DFT results

We ran r²SCAN+rVV10 on SnAc2Te4Se3 (Cmcm) and found that its total solar absorptance of a smooth, flat surface is 46 %, its localized surface plasmon resonance quality factor −ε1/ε2 at 633 nm is 0.00, its reflectance at 633 nm is 36 %, its daylight transmittance at a film thickness of 10 nm is 48 %, its difference in reflectivity between polarization directions at a wavelength of 633 nm is 11 points and its ratio of the second-largest to the largest principal plasma energy is 1. When ZrSi2-type LuGe2 is calculated with DFT (r2SCAN), the total solar absorptance of a smooth, flat surface is 37 %, the localized surface plasmon resonance quality factor −ε1/ε2 at 555 nm is 0.41, the reflectance at 555 nm is 59 %, the daylight transmittance at a film thickness of 10 nm is 31 % and the difference in reflectivity between polarization directions at a wavelength of 555 nm is 15 points.